Calculated properties

Compound & Space group & Method & net magnetic moment μ [μB per atom] \\
\hline
orthorhombic In2AsSeI & Pmn21 & r2SCAN+rVV10 & 0.00 \\
CaMg2Pd2 & I4/mmm & r²SCAN & 0.00 \\
tetragonal Rb2InBrCl2 & I4/mmm & optB86b-vdW & 0.00 \\
antifluorite potassium selenide & Fm-3m & r2SCAN+rVV10 & 0.00 \\
LiPtAlGe & F-43m & r²SCAN & 0.00 \\
La3As2Te & P-3m1 & r²SCAN & 0.00 \\
orthorhombic BaZnTe2O7 & Ama2 & r²SCAN & 0.00 \\
Cs3AlCl6 & Fm-3m & r2SCAN+rVV10 & 0.00 \\
PbPt2Te3 & P3m1 & GGA-PBE & 0.00 \\
LiAuF4 & C2/c & r²SCAN & 0.00 \\
orthorhombic Ag2InS2I & Cmc21 & r2SCAN+rVV10 & 0.00 \\
CsB(OH)4·2H2O & C2 & r²SCAN & 0.00 \\
orthorhombic Li2BaGe & Pmmn & r²SCAN & 0.00 \\
tetragonal SrSnN2 & I-42d & r2SCAN+rVV10 & 0.00 \\
tetragonal BaCdAsF & P4/nmm & r2SCAN+rVV10 & 0.00 \\
LiGeAs & R3m & HSE06+D3 & 0.00 \\
tetragonal ZrGeAs & P4/nmm & GGA-PBEsol & 0.00 \\
cubic PdCuCd2 & Fm-3m & GGA-PBEsol & 0.00 \\
rhombohedral HfZrO2Se2 & R3m & r²SCAN & 0.00 \\
orthorhombic TlAgSe & Cmce & r2SCAN+rVV10 & 0.00 \\
orthorhombic ThSeS & Pnma & HSE & 0.00 \\
orthorhombic LiHCl2 & Fdd2 & r²SCAN & 0.00 \\
orthorhombic K5BP2Cl2 & Cmmm & r2SCAN+rVV10 & 0.00 \\
rhombohedral CaBi2TiO6 & R3 & HSE & 0.00 \\